DFT results

Cs2CuAmBr6 (Fm-3m, no. 225)
functional: r²SCAN+rVV10
unscreened Drude plasma frequency ħω_p: 1.07 eV
ħω of the lowest plasmon: 0.93 eV
width Δ(ħω) of the transparency band above the plasmon: 2.53 eV
percentage of solar radiation absorbed by an opaque slab: 89 %
visible light transmittance of a 10 nm film: 96 %
mean interband ε″ (800–2500 nm): 1.6

La2Pd4GaSi3 (P-4m2)
functional: DFT-r2SCAN
unscreened Drude plasma frequency ħω_p: 4.32 eV
smallest principal value of unscreened ħω_p: 2.92 eV
ħω of the lowest plasmon: 13.89 eV
plasmonic figure of merit −ε′/ε″ at 633 nm: 0.33
percentage of solar radiation absorbed by an opaque slab: 39 %
visible light transmittance of a 10 nm film: 38 %

ordered Mg0.8Zn0.2Ag (P4/mmm, no. 123)
functional: DFT-r2SCAN
unscreened Drude plasma frequency ħω_p: 8.18 eV
smallest principal value of unscreened ħω_p: 7.74 eV
ħω of the lowest plasmon: 8.05 eV
plasmonic figure of merit −ε′/ε″ at 633 nm: 0.45
percentage of solar radiation absorbed by an opaque slab: 19 %
visible light transmittance of a 10 nm film: 22 %

Ir2B (P63/mmc)
functional: DFT-r2SCAN
unscreened Drude plasma frequency ħω_p: 7.61 eV
smallest principal value of unscreened ħω_p: 6.19 eV
ħω of the lowest plasmon: 14.98 eV
plasmonic figure of merit −ε′/ε″ at 633 nm: 0.01
percentage of solar radiation absorbed by an opaque slab: 33 %
visible light transmittance of a 10 nm film: 18 %

HfFeCo (Imma, no. 74)
functional: DFT-r2SCAN
unscreened Drude plasma frequency ħω_p: 3.70 eV
smallest principal value of unscreened ħω_p: 3.50 eV
ħω of the lowest plasmon: 18.08 eV
plasmonic figure of merit −ε′/ε″ at 633 nm: 0.01
percentage of solar radiation absorbed by an opaque slab: 40 %
visible light transmittance of a 10 nm film: 16 %

La2MgPd3Si4 (P-4m2, no. 115)
functional: DFT-r2SCAN
unscreened Drude plasma frequency ħω_p: 4.44 eV
smallest principal value of unscreened ħω_p: 2.77 eV
ħω of the lowest plasmon: 14.62 eV
plasmonic figure of merit −ε′/ε″ at 633 nm: 0.01
percentage of solar radiation absorbed by an opaque slab: 45 %
visible light transmittance of a 10 nm film: 33 %

Mg3Au4Zn2 (C2/m, no. 12)
functional: DFT-r2SCAN
unscreened Drude plasma frequency ħω_p: 7.26 eV
smallest principal value of unscreened ħω_p: 6.71 eV
ħω of the lowest plasmon: 9.32 eV
plasmonic figure of merit −ε′/ε″ at 633 nm: 1.3
percentage of solar radiation absorbed by an opaque slab: 21 %
visible light transmittance of a 10 nm film: 25 %

PtBiSb (P2_13, no. 198)
functional: DFT-r2SCAN
unscreened Drude plasma frequency ħω_p: 2.27 eV
ħω of the lowest plasmon: 16.42 eV
percentage of solar radiation absorbed by an opaque slab: 40 %
visible light transmittance of a 10 nm film: 12 %
mean interband ε″ (800–2500 nm): 36

CaPtAl (Pnma)
functional: DFT-r2SCAN
unscreened Drude plasma frequency ħω_p: 4.18 eV
smallest principal value of unscreened ħω_p: 3.01 eV
plasmonic figure of merit −ε′/ε″ at 633 nm: 0.50
percentage of solar radiation absorbed by an opaque slab: 38 %
visible light transmittance of a 10 nm film: 35 %
mean interband ε″ (800–2500 nm): 36

CaAg3O4 (Pm-3n, no. 223)
functional: DFT-r2SCAN
unscreened Drude plasma frequency ħω_p: 2.99 eV
ħω of the lowest plasmon: 1.75 eV
width Δ(ħω) of the transparency band above the plasmon: 0.23 eV
percentage of solar radiation absorbed by an opaque slab: 55 %
visible light transmittance of a 10 nm film: 66 %
mean interband ε″ (800–2500 nm): 12

YMgRh4Al2 (P4/mmm, no. 123)
functional: DFT-r2SCAN
unscreened Drude plasma frequency ħω_p: 4.05 eV
smallest principal value of unscreened ħω_p: 3.93 eV
ħω of the lowest plasmon: 16.28 eV
plasmonic figure of merit −ε′/ε″ at 633 nm: 0.07
percentage of solar radiation absorbed by an opaque slab: 45 %
visible light transmittance of a 10 nm film: 28 %

Sr3Zn8Al3 (Immm)
functional: DFT-r2SCAN
unscreened Drude plasma frequency ħω_p: 4.03 eV
smallest principal value of unscreened ħω_p: 2.98 eV
ħω of the lowest plasmon: 11.95 eV
plasmonic figure of merit −ε′/ε″ at 633 nm: 0.54
percentage of solar radiation absorbed by an opaque slab: 30 %
visible light transmittance of a 10 nm film: 20 %